Simulation summary

formula, symmetry, case, functional, remark, result
reactant complex of the gas-phase oxidative addition Ir(C2H4)Cp + CH3CH2I → Ir(C2H4)(C2H5)CpI, -, in the singlet electronic state, ωB97X-D3(BJ), -, C-I distance (bond that the reaction breaks) 2.14 Å; C-I Mayer bond order (bond that the reaction breaks) 0.97; Ir-C distance (bond that the reaction forms) 3.75 Å; Ir-C Mayer bond order (bond that the reaction forms) 0.00; Ir-I distance (bond that the reaction forms) 2.56 Å; Ir-I Mayer bond order (bond that the reaction forms) 0.63
amorphous InGaZnO4 quenched at 3 K/ps, -, "O atom (bonded to 1 In, 1 Ga and 1 Zn at 1.91 to 2.13 Å), quenched structure 2, no defects", LAK on r²SCAN geometries, "such values missed their lab check; a learned potential made the glass; the sign means little, as η is near 1", quadrupole coupling C_Q of ¹⁷O -2.81 MHz
gaseous SnF4(PMe3), -, name: tetrafluoro(trimethylphosphine)tin, ωB97X-D3(BJ), -, zero-point energy 3.365 eV
perovskite SrTiO3 with 4 Y for Sr and 4 Al for Ti in 8 formula units, -, "one quasi-random cell, stress-free, space group P1, pseudocubic axes a ≤ b ≤ c", PBEsol, the same calculation in PBEsol on the r2SCAN+rVV10 structure missed its lab check, optical permittivity along a 5.14; optical permittivity along b 5.15; optical permittivity along c 5.07
bare Mo(110), -, "reaction MoOCl4 → MoOCl3* + Cl* at a full inhibitor layer of aniline (bound by aniline → C6H6N* + ½ H2; 2.6 per nm²), 1.54 nm² cell, gas at 10 Pa", transition-state theory on r²SCAN+rVV10, "not checked against measurements; each molecule is taken to wait as the bound ion; from a constrained structure, not a true saddle; the adsorbed precursor is ionized, so this holds only at about one per cell; the inhibitors move aside, over an unknown barrier; the product can fall back, so it assumes a further step that takes 1 s; the top may be a constrained point on the way into the layer; with estimated vibrations", "log10 of the net rate per site in s⁻¹, ignoring competing reactions (250 °C) -8.4; log10 of the net rate per site in s⁻¹, ignoring competing reactions (400 °C) -6.8; log10 of the net rate per site in s⁻¹, ignoring competing reactions (550 °C) -5.7"
amorphous HfO2 with 6.7×10¹⁴ OH/cm², -, "reaction O-H* + Hf(NMe2)4 → O-Hf(NMe2)3* + HNMe2 (Hf(NMe2)4 = tetrakis(dimethylamido)hafnium) at a full inhibitor layer of (diethylamino)trimethylsilane (bound by SiMe3(NEt2) + H* → SiC3H9* + C4H11N; 2.5 per nm²), 10 Pa gas pressure, 1.19 nm² cell", transition-state theory on ωB97M-V//r²SCAN+rVV10, "not checked against measurements; a surface atom is drawn up, over an unknown barrier; one patch of a glass that a learned potential made; the top may be a constrained point on the way into the layer; with estimated vibrations", "log10 of the net rate per site in s⁻¹, ignoring competing reactions (150 °C) -13.6; log10 of the net rate per site in s⁻¹, ignoring competing reactions (250 °C) -12.0; log10 of the net rate per site in s⁻¹, ignoring competing reactions (350 °C) -10.9"
dipolar dissociation (DD) channel e⁻ + MoOS2 → O⁻ + [MoS2]⁺ + e⁻ (gas phase), -, -, CCSD(T)//ωB97X-D3(BJ), not checked against measurements; some of this molecule's thresholds have a large triples correction; spin-contaminated, thermochemical threshold energy at 0 K 12.57 eV
the reaction C2* → 2 C* on Al/Rh-terminated RhAl(110), -, -, rev-vdW-DF2, "this method missed its lab check; only an estimate, as no saddle converged", activation barrier from the adsorbed reactant 2.81 eV
"(2×2)-O/Ru(0001) (0.25 ML, hcp hollow)", -, "C atom (bonded to 2 H, N and C; C-N 1.41 Å, C-C 1.51 Å) of intact adsorbed NEt3, adsorbed at an areal density of 0.99/nm²", PBEsol ΔSCF on r²SCAN+rVV10 geometries, not checked against measurements, "core-level C 1s binding-energy shift (relative to C bonded to 2 H, N and C in gaseous NEt3, after adding the adsorbate-free surface's work function) -0.65 eV"
V_O near the SiO2/GaN interface on the polar faces of GaN, -, "SiO2/GaN interface #1 (Ga-polar, (0001)), 0.7 Å on the amorphous SiO2 side, bonded to 2Ga+1Si", HSE06, one site in one model, "net spin moment (charge state -2) 0.00 μB; shortest distance across the vacancy, Si-Ga (charge state -2) 2.44 Å"
reaction Ti(N(CH3)2)Cp(NH)* → Ti(N(CH3)2)CpN* + H* on N/Ti-terminated TiN(100), -, -, rev-vdW-DF2, -, N-H distance in the transition state (breaking bond) 1.40 Å; magnitude of the transition state's imaginary frequency (rigid slab) 1429 cm-1; net Bader charge on the adsorbate in the transition state -0.29 e; zero-point correction to the forward barrier -0.13 eV
the reaction Ni(PF3)4(g) + SiH3N(CH3)2(g) → NiSi(s) + 4 PF3(g) + CH3NCH2(g) + 2 H2(g), -, -, CCSD(T) with measured sublimation enthalpies and rev-vdW-DF2's formation energy of the solid, -, reaction enthalpy at 298 K 1.93 eV
Σ3 (111)[1-10] symmetric tilt grain boundary in bcc Ta, -, -, r2SCAN, a lower structure may exist; may depend on the cell's size, shortest Ta-Ta distance 2.60 Å
gas-phase dissociation Ru(allyl)Cl(CO)3⁺ → Ru(allyl)(CO)3 + Cl⁺, -, -, ωB97M-V//ωB97X-D3(BJ), not checked against measurements, dissociation energy at 0 K 8.10 eV
"In-Ga-Zn oxide (amorphous, 10:1:1 metal atomic ratio)", -, "In atom (bonded to 4 O; to 5 O without the defect; 2.66 Å from the defect) at an O vacancy holding one H (charge -1; as H on metal; the missing O was bonded to 2 In and 1 Ga; nearest metals Ga at 2.0 Å, In at 2.7 Å, In at 3.0 Å, In at 3.1 Å and In at 3.4 Å)", HSE06 on r²SCAN geometries, "such values missed their lab check, which had only other elements; a learned potential made the glass; it may ionize in a larger cell; metals trap two of the electrons, and in HSE06 such forms are almost never as stable as charge +1; includes a lasting rearrangement of the glass; the sign means little, as η is near 1", quadrupole coupling C_Q of ¹¹⁵In -218 MHz
the gas-phase reaction WBr5 + SiH4 → WHBr4 + SiH3Br, -, -, transition-state theory on r²SCAN-D4//PBE0-D3(BJ), not checked against measurements; spin-orbit coupling is treated only roughly, log10 of the rate per molecule in s⁻¹ under 100 Pa of the co-reactant (200 °C) -4.2; log10 of the rate per molecule in s⁻¹ under 100 Pa of the co-reactant (300 °C) -3.0; log10 of the rate per molecule in s⁻¹ under 100 Pa of the co-reactant (400 °C) -2.1
the gas-phase reaction CoCp(CO) + Si(OH)(NH2)3 → CoH(OSi(NH2)3)Cp(CO), -, second reactant: a molecular model of a silanol on nitride; surface modeled: silicon nitride, ωB97X-D3(BJ), -, "activation entropy at 298 K and 1 bar (from separated reactants, singlet path) -203.6 J/(mol K); zero-point contribution to the activation enthalpy (from separated reactants, singlet path) -3.5 kJ/mol"
the gas-phase ion-pair formation e⁻ + CFBrI2 → CFBrI⁺ + I⁻ + e⁻, -, -, ωB97M-V//ωB97X-D3(BJ), not checked against measurements, thermochemical threshold energy at 0 K 6.65 eV
"zinc-blende ZnS(110), with one H2S for each top Zn, a third of them split into SH and H", -, surface S atom (bonded to H and 3 Zn; 2.2 Å below the surface's top heavy atom; one of 2 alike), r²SCAN ΔSCF on r²SCAN+rVV10 geometries, "its lab check passed, but had no case like this; the surface is metastable, as it has a lower form", "core-level S 2p3/2 binding energy (from the vacuum level, calibrated to one measured line) 167.68 eV; core-level S 2p3/2 binding-energy shift (relative to the substrate's own line) 1.31 eV; initial-state part of the S 2p3/2 shift (relative to the substrate's own line) 0.82 eV; final-state (screening) part of the S 2p3/2 shift (relative to the substrate's own line) 0.49 eV"
AlN (aluminum nitride), -, "interstitial C, total magnetic moment 0 μB for q = +2 and 1 μB for q = +1, metastable configuration at q = +2", r2SCAN, such energies were too low in their lab check, vertical emission energy if radiative (electron capture at charge +2) 1.99 eV; vertical photoionization energy (electron release from charge +1) 4.59 eV; vertical emission energy if radiative (hole capture at charge +1) 0.32 eV; vertical photoionization energy (hole release from charge +2) 2.91 eV
zinc-blende GeSi, F-43m, "V on Si's site, ordered model, charge -1, 2 unpaired electrons, no free-carrier scattering, 1e20 defects/cm³, 300 K, relaxation-time approximation", PBEsol (partly with r²SCAN force constants) + T-matrix and Boltzmann transport, "the same calculation in r2SCAN missed its lab check on dopants that give free carriers; leaves out scattering by the defect's spin or reorientation; from a small supercell, whose images affect the defect strongly; the real, disordered material conducts heat much less well", phonon frequency (below which 50% of the heat is carried) 1.3 THz; phonon mean free path (below which 50% of the heat is carried) 930 nm
Si (silicon), -, "defect pair of Ga on a lattice site and As on a lattice site, charge 0, atom: Si with 3 Si at 2.35 to 2.36 Å and 1 As at 2.40 Å, 2.4 Å from the defect", HSE06 ΔSCF on r²SCAN geometries, such values missed their lab check; one k-point can split like atoms by about 0.3 eV; the frozen core may make Si's shifts 10 to 20% too large, core-level Si 2p binding-energy shift (relative to the perfect crystal) 0.46 eV
perovskite SrTiO3 with 1 Bi for Sr and 1 Li for Sr in 8 formula units, -, "lowest arrangement found, stress-free, space group P4mm, pseudocubic axes a ≤ b ≤ c, single domain at 0 K and fixed strain", PBEsol, "the same calculation in r2SCAN+rVV10 missed its lab check; the cell is polar, so this may be a frozen ferroelectric's response; omits the quantum motion that keeps real SrTiO3 non-polar", permittivity between fields of ±1 MV/cm (along b) 97.9; polarization induced by 1 MV/cm (along b) 8.58 μC/cm²; energy density stored at 1 MV/cm (along b) 4.16 J/cm³
H2O on Al/Co-terminated CoAl(110), -, -, detailed balance with unit sticking on r²SCAN+rVV10//rev-vdW-DF2, the same calculation in rev-vdW-DF2 missed its lab check on binding energies; the slab's lower magnetic state isn't used, log10 of the desorption rate constant in s⁻¹ (200 °C) 10.5; log10 of the desorption rate constant in s⁻¹ (300 °C) 11.2; log10 of the desorption rate constant in s⁻¹ (400 °C) 11.6
neutral Cu atom interacting with a neutral Sn atom in vacuum, -, "pair potential normalized to the Coulomb repulsion of the bare nuclei, lowest electronic state obtained", scalar-relativistic r²SCAN, not checked against measurements, screening function (0.7 Å apart) 0.0224; screening function (0.8 Å apart) 0.0157; screening function (0.9 Å apart) 0.0111; screening function (1 Å apart) 0.00774; screening function (1.1 Å apart) 0.00526; screening function (1.2 Å apart) 0.00354
reaction Rh(acac)(cod)* → Rh(acac)* + cod* on Rh(111) precovered with 10.2 Si per nm², -, "1.57 nm² cell, acac: acetylacetonate, cod: 1,5-cyclooctadiene", r²SCAN+rVV10//rev-vdW-DF2, "the same calculation in rev-vdW-DF2 missed its lab check on clean surfaces' barriers; the barrier may be far too high, as the path may not begin at the reactant's lowest pose; the surface itself rearranges; only an estimate, as no saddle converged; the slab's lower magnetic state isn't used", energy of the transition state relative to the gas-phase reactant -2.47 eV
gaseous Al(SiH3)2⁺, -, cation of: bis(silyl)aluminium, ωB97M-V//ωB97X-D3(BJ), -, ground-state spin multiplicity 1
"hexafluoroacetylacetone (enol) adsorbed on hydroxylated α-Al2O3(0001), with 15.3 bridging OH per nm²", -, "coverage 0.73 per nm², intact", r²SCAN+rVV10, "at best metastable, as a reacted form is lower in r2SCAN+rVV10", "shortest hydrogen bond (O-H···O, from the surface's H to the acceptor) 2.03 Å; largest change in C-F bond length on adsorption 0.010 Å"
bare W(110) versus amorphous Si3N4 with 4.3 NH2 and 4.3 NH per nm², -, "initial uptake of tetrakis(dimethylamido)hafnium after the inhibitor butanoic acid (100 Pa; a layer with a one-molecule gap in each cell wherever it stays), precursor partial pressure 10 Pa", transition-state theory on optB88-vdW//r²SCAN+rVV10 (no better than guessing on published processes), "r2SCAN+rVV10 missed its lab check on sticking probabilities; first steps on ideal surfaces, not a film's selectivity; one patch of a glass that a learned potential made; the slab has a lower form; this approach missed its lab check on selectivity; uptake on Si3N4 is rough; uptake on W(110) is rough", log10 of the uptake rate on W(110) over that on Si3N4 (150 °C) 24.1; log10 of the uptake rate on W(110) over that on Si3N4 (250 °C) 21.3; log10 of the uptake rate on W(110) over that on Si3N4 (350 °C) 18.2
amorphous TiO2 with 4.1×10¹⁴ OH/cm², -, "reaction O-H* + Ru(cymene)(chd) → O-Ru(cymene)(chd·H)* (Ru(cymene)(chd) = (1,3-cyclohexadiene)(p-cymene)ruthenium), cell footprint 1.46 nm²", optB88-vdW//r²SCAN+rVV10, r2SCAN+rVV10 missed its lab check on barriers; a lower path may exist; one patch of a glass that a learned potential made, activation barrier (from the adsorbed state) 0.45 eV; transition-state energy (relative to the separated reactants) -1.10 eV
gaseous InBr3(py), -, name: tribromo(pyridine)indium, ωB97M-V//ωB97X-D3(BJ), -, C 2p share of the extra electron's orbital in the relaxed anion 73 %; N 2p share of the extra electron's orbital in the relaxed anion 23 %; root-mean-square radius of the extra electron's orbital in the relaxed anion 2.0 Å
Pca2_1 Hf0.5Zr0.5O2 (010) slab in vacuum (6 cation layers), -, "polar direction c, Hf/Zr/Hf/Zr plane sequence, each surface loses 1 O and gains as many NH per 27 Å² cell", one-shot HSE06 on r²SCAN+rVV10 orbitals and geometries, not checked against measurements, "surface energy (mean of both faces, relative to the crystal and free NH3 and H2O at 0 K) 2.50 J/m2; energy relative to the bulk monoclinic (P21/c) phase and free NH3 and H2O at 0 K 755.8 meV per cation; energy of the crystal that it was cut from relative to the bulk monoclinic (P21/c) phase 66.1 meV per cation; energy change from the bare film (per O replaced by NH, taking up NH3 and giving off H2O, negative if favorable) 1.099 eV"